triclinic rubidium cobalt chloride Rb6Co3Cl14 (space group P1)
functional: r2SCAN+U+rVV10
average net Bader charge per Rb atom: 0.87 e
average net Bader charge per Co atom: 1.36 e
average net Bader charge per Cl atom: -0.66 e

tetragonal FeCoNi6 intermetallic (space group P4/mmm)
functional: r2SCAN
average net Bader charge per Fe atom: 0.52 e
average net Bader charge per Co atom: 0.25 e
average net Bader charge per Ni atom: -0.13 e